* skutterudite PrFe₄Sb₁₂, (110)-oriented surface, outermost layer half a plane of Sb, subsurface Sb: DFT (r2SCAN) E_vac − E_F 4.69 eV
* MnFe(BO₃)₂ in #2, (011)-oriented surface, outermost layer 2 O, subsurface MnFeB₂O₂: r²SCAN+U surface energy 0.63 J/m2
* La3ScO6 in R-3, (21-34) surface, ending in LaO over LaO and O: DFT (r2SCAN) surface energy 0.95 J/m2
* Hg2(AsO4)F in C2/c, F vacancy: hybrid DFT (HSE06) charge-state transition level (+/0) referenced to the VBM 2.18 eV, charge-state transition level (+/0) under the CBM 0.03 eV
* barium copper oxide BaCu₂O₂ in #141, N(O): r²SCAN with HSE06 band edges zero-phonon line for hole capture in charge state -1 1.49 eV, lattice reorganization energy λ (h⁺ capture, initial q = -1) 0.36 eV, average phonon energy for hole capture in charge state -1 50 meV, lower bound on the HR factor for hole capture at charge -1 7.3, classical energy barrier for hole capture by multiphonon emission at charge -1 0.87 eV, PL band maximum ħω_max for radiative capture of a VBM hole in charge state -1 1.13 eV
* BaMgTe₂O₇ in #40, S(O), 8c site (0.01, 0.14, 0.69), most favorable growth conditions for this defect: r²SCAN with HSE06 band edges (remark: further charges may be stable) E_f(q = +2, E_F = E_VBM) 2.33 eV, E_f(q = +1, E_F = E_VBM) 4.38 eV, E_f(q = 0, E_F = E_VBM) 5.74 eV
* NbO in Pm-3m, (100) surface, ending in NbO2 over Nb2O and, on the other side, ending in Nb2O over NbO2: DFT (r2SCAN) surface energy γ̄ (mean of top and bottom surfaces) 1.67 J/m2, average isotropic surface stress (positive = tensile) 3.6 N/m
* strontium copper zinc oxide Sr₉Cu₂Zn₄O₁₄ in #12, V(Zn), crystallographic site 4i, (x, y, z) = (0.39, 0, 0.8): r²SCAN with HSE06 band edges (remark: further charges may be stable) zero-phonon line for electron capture in charge state -1 2.73 eV, E_rel (e⁻ capture at q = -1) 0.83 eV, average phonon energy for electron capture in charge state -1 39 meV, lower-bound estimate of the Huang–Rhys parameter S for electron trapping in charge state -1 21.1, classical energy barrier to non-radiative electron capture by the defect in charge state -1 1.10 eV, photoluminescence peak energy for radiative recombination of a conduction-band electron with the defect in charge state -1 1.90 eV
* BaAl2O4 in P212121, (001) surface, ending in Al2O3 over Al2O3, from the bulk band edges: hybrid DFT (HSE06) conduction band minimum below the vacuum level 1.97 eV
* Ba₇Zr(BO₃)₆ in #148, (112̄0)-oriented surface, outermost layer half a plane of Ba₂O₂, subsurface Ba, from the bulk band edges: hybrid DFT (HSE06) conduction band minimum below the vacuum level -1.15 eV
* BiScS3 in P21/m, (10-1) surface, ending in S over ScS, from the bulk band edges: hybrid DFT (HSE06) conduction band minimum below the vacuum level 4.42 eV
* barium magnesium titanium nitride BaMg₃TiN₄ in #8, K(Ba): r²SCAN with HSE06 band edges (remark: further charges may be stable) charge-state transition level (0/-) referenced to the VBM 0.58 eV, charge-state transition level (0/-) under the CBM 2.75 eV
* Ca₅Rh₂ intermetallic in #15, (100)-oriented surface, outermost layer Ca, subsurface Rh: DFT (r2SCAN) surface energy 0.64 J/m2
* HgIn4As4Se in R3m, As on Se's site: r²SCAN+rVV10 with HSE06 band edges charge-state transition level (0/-) referenced to the VBM 0.03 eV, charge-state transition level (0/-) under the CBM 0.27 eV
* ordered CdSiAs₀.₅P₁.₅ in #5, (100)-oriented surface, outermost layer half a plane of P, subsurface CdSi: DFT (r2SCAN) outward relaxation of surface P atoms relative to the slab center 0.12 Å
* YSc3O6 in Ia-3, N on O's site: hybrid DFT (HSE06) charge-state transition level (0/-) referenced to the VBM 2.20 eV, charge-state transition level (0/-) under the CBM 3.23 eV
* alpha-Al2O3 in R-3c, As on O's site, in the growth that favours it most: r²SCAN with HSE06 band edges (remark: further charges may be stable) E_form (E_F at midgap) 8.00 eV
* MnSe2O5 in C2/c, (001) surface, ending in Se over O: r²SCAN+U surface energy 0.25 J/m2
* monoclinic ZrO₂ in #14, (Hᵢ–F(O)) defect complex: DFT (r2SCAN) charge-state transition level (2+/0) referenced to the VBM 2.99 eV
* SiC in #156, N(C), Wyckoff position 1a at (0, 0, 0.55), chemical potentials most favourable to the defect: r²SCAN with HSE06 band edges E_form (E_F at midgap) 0.00 eV
* terbium telluride TbTe₃ in #63, (010)-oriented surface, outermost layer 2 Te, subsurface Tb: r²SCAN+rVV10 cleavage energy 23.4 meV/Å^2, direction-averaged surface stress (tensile positive) 0.0 N/m
* Na3As-type Li₃P, (0001)-oriented surface, outermost layer Li, subsurface LiP, from the bulk band edges: DFT (r2SCAN) conduction band minimum below the vacuum level 1.98 eV
* samarium iridium silicide Sm₃Ir₂Si₂ in #63, (010)-oriented surface, outermost layer 2 Sm, subsurface Ir: DFT (r2SCAN) outward relaxation of surface Sm atoms relative to the slab center -0.24 Å
* magnesium gallium vanadium oxide MgGa₂V₃O₈ in #12, (110)-oriented surface, outermost layer Ga, subsurface 4 O, from the bulk band edges: hybrid DFT (HSE06) E_vac − E_VBM 5.47 eV
* C₄H₆DyFO₆ in #12, (111̄)-oriented surface, outermost layer half a plane of H₄O₂, subsurface H: r²SCAN+rVV10 outward relaxation of surface O atoms relative to the slab center -0.12 Å
* LaSiP₃ in #14, (010)-oriented surface, outermost layer P, subsurface La: DFT (r2SCAN) direction-averaged surface stress (tensile positive) 0.3 N/m
* AgAsS in #62, (010)-oriented surface, outermost layer AgAsS, subsurface AgAsS, from the bulk band edges: DFT (r2SCAN) conduction band minimum below the vacuum level 4.90 eV
* cobalt iron selenide CoFe₂Se₄ in #12, dilute solid solution of copper: DFT (r2SCAN) (remark: it replaces Co; with a chemical potential of -0.36 eV for the replaced atom) solution energy E_sol (elemental solute reference) -0.02 eV
* tungstenite (WS₂) in #194, Alᵢ: DD-RSH-CAM (remark: further charges may be stable) zero-phonon line for electron capture in charge state +2 1.23 eV, E_rel (e⁻ capture at q = +2) 0.03 eV, photoluminescence peak energy for radiative recombination of a conduction-band electron with the defect in charge state +2 1.20 eV, emission linewidth at 300 K for electron capture by the +2 charge state 0.09 eV
* rhombohedral LaAlO₃ in #167, (V(La)–Ca(La)) defect complex: hybrid DFT (HSE06) (remark: the host may rearrange around Ca_La–v_La(0)) μ_spin(q = 0) 0 μB
* Ag2CuGeS4 in I-4, (110) surface, ending in S over AgCu: DFT (r2SCAN) E_vac − E_F 5.91 eV
* ordered ZnTe₀.₅S₀.₅ in #8, V(S), Wyckoff position 2a (0.92, 0, 0.28): r²SCAN with HSE06 band edges (remark: further charges may be stable) charge-state transition level (2+/0) referenced to the VBM 0.86 eV, charge-state transition level (2+/0) under the CBM 1.24 eV, charge-state transition level (0/2-) referenced to the VBM 1.48 eV, charge-state transition level (0/2-) under the CBM 0.62 eV